Computed values

Compound & Space group & System & Method & Remark & Result \\
\hline
monoclinic hafnium(IV) oxide & P2$_{1}$/c & La-Y pair (La$_{\mathrm{Hf}}$–Y$_{\mathrm{Hf}}$) & PBE0 & the host may rearrange around La_Hf–Y_Hf(0) & complex binding energy for (La$_{\mathrm{Hf}}$–Y$_{\mathrm{Hf}}$)[0] from La$_{\mathrm{Hf}}$[0] + Y$_{\mathrm{Hf}}$[0] (> 0 is attractive) 0.96 eV \\
brezinaite (Cr$_{3}$S$_{4}$) & - & (001) facet, outermost layer half a plane of Cr, subsurface S & r²SCAN & - & surface formation energy 1.47 J/m^2 \\
NiFeO(PO$_{4}$) & Pnma & (010) facet, outermost layer half a plane of Ni, subsurface O & r2SCAN+U & - & surface formation energy 1.21 J/m^2 \\
CaMgGe & Pnma & self-trapped hole & r²SCAN & no self-trapped carrier was found & E$_{trap}$ 0.00 eV \\
Mg$_{2}$Si$_{2}$AsP$_{3}$ & C2 & Si antisite on the Mg site, at the chemical potential limit most favorable to the defect & r2SCAN with HSE06 band edges & - & defect formation enthalpy with the Fermi energy at midgap 1.14 eV \\
La$_{4}$Si$_{2}$O$_{7}$Se$_{3}$ & I4$_{1}$/amd & vacancy on the O sublattice, lattice site 16h, frac. coords 0 0.03 0.17, in the growth limit where the defect forms most readily & r2SCAN with HSE06 band edges & further charges may be stable & defect formation enthalpy with the Fermi energy at midgap 1.54 eV \\
monoclinic diarsenic triselenide & - & As antisite on the Se site, crystallographic site 4e, x/a = 0.13, y/b = 0.62, z/c = 0.6 & r2SCAN+rVV10 with HSE06 band edges & further charges may be stable & ZPL energy for electron capture by the 0 charge state 1.04 eV; relaxation energy E$_{rel}$ (electron capture, initial charge 0) 0.26 eV; average vibrational quantum for electron capture by a centre of charge 0 20 meV; lower-bound estimate of the Huang–Rhys parameter S for electron trapping in charge state 0 13.2; classical nonradiative multiphonon (NMP) barrier for electron capture in charge state 0 0.57 eV; luminescence band maximum for radiative capture of an electron by the defect with charge 0 0.78 eV \\
BaSr$_{3}$O$_{4}$ & Cmmm & O-site Cl, 4i site at (0, 0.26, 0), under the growth conditions most favorable for the defect & r2SCAN with HSE06 band edges & - & defect formation energy of the +1 charge state for E$_{F}$ at the valence band edge -1.99 eV; defect formation energy of the 0 charge state for E$_{F}$ at the valence band edge 2.17 eV \\
Ba$_{2}$BiInSe$_{5}$ & Cmc2$_{1}$ & neutral vacancy on the In sublattice, μ_In at the In-rich limit & r2SCAN+rVV10 & - & defect formation energy without geometry optimisation 4.99 eV; change in net magnetisation 1 Bohr magnetons \\
α-aluminum(III) oxide & R-3c & Si-O pair (Si$_{\mathrm{Al}}$–O$_{\mathrm{i}}$) & r²SCAN & - & metastable transition level ε(+1/0) measured from the VBM 3.34 eV; metastable transition level ε(0/-1) measured from the VBM 2.80 eV; metastable transition level ε(-1/-2) measured from the VBM 6.51 eV; metastable transition level ε(-2/-3) measured from the VBM 6.69 eV \\
4H-carborundum & P6$_{3}$mc & Be-N pair (Be$_{\mathrm{Si}}$–N$_{\mathrm{C}}$) & HSE & - & total magnetisation (charge state 0) 1 Bohr magnetons; total magnetisation (charge state -1) 0 Bohr magnetons \\
BaMn$_{2}$O(PO$_{4}$)$_{2}$ & C2 & neutral vacancy on the P sublattice, μ_P at the P-rich limit & r2SCAN+U & - & formation enthalpy 11.55 eV \\